r2SCAN+rVV10 gives (cyclopentadienyl)tris(dimethylamido)hafnium adsorbed on a full inhibitor layer of butylphosphonic acid (bound by BuPO3H2 → PC4H10O3* + ½ H2; 5.7 per nm²) on Ru (0001), bare (lateral cell area: 1.57 nm²) (remark: the reference layer relaxed to a lower form) a minimum distance between hydrogen atoms of the molecule and hydrogen atoms of the inhibitors of 2.28 Å, a z(Hf, precursor) − z(top heavy atom, undisturbed layer) of 2.9 Å and a Bader charge of the adsorbate of 0.01 e. r2SCAN+rVV10 gives tetrakis(ethylmethylamido)hafnium adsorbed on a full inhibitor layer of (dimethylamino)trimethylsilane (bound by SiMe3(NMe2) → SiC5H14N* + ½ H2; 2.0 per nm²) on bare W(110) (1.48 nm² cell) a minimum distance between hydrogen atoms of the molecule and hydrogen atoms of the inhibitors of 2.19 Å, a z(Hf, precursor) − z(top heavy atom, undisturbed layer) of 2.9 Å and a Bader charge of the adsorbate of -0.01 e. r2SCAN+rVV10 predicts that tricarbonyl(trimethylenemethane)ruthenium adsorbed on a full inhibitor layer of butylphosphonic acid (bound by BuPO3H2 → PC4H10O3* + ½ H2; 5.4 per nm²) on Cu (111), bare (lateral cell area: 1.48 nm²) has a minimum distance between hydrogen atoms of the molecule and hydrogen atoms of the inhibitors of 2.20 Å, a z(Ru, precursor) − z(top heavy atom, undisturbed layer) of 3.5 Å and a Bader charge of the adsorbate of 0.00 e. r2SCAN+rVV10 gives tricarbonyl(2,3-dimethylbutadiene)ruthenium adsorbed on a full inhibitor layer of butylphosphonic acid (bound by BuPO3H2 → PC4H10O3* + ½ H2; 5.6 per nm²) on TiN(100) (clean surface) (lateral cell area: 1.78 nm²) a minimum distance between hydrogen atoms of the molecule and hydrogen atoms of the inhibitors of 2.19 Å, a z(Ru, precursor) − z(top heavy atom, undisturbed layer) of 4.0 Å and a Bader charge of the adsorbate of -0.01 e.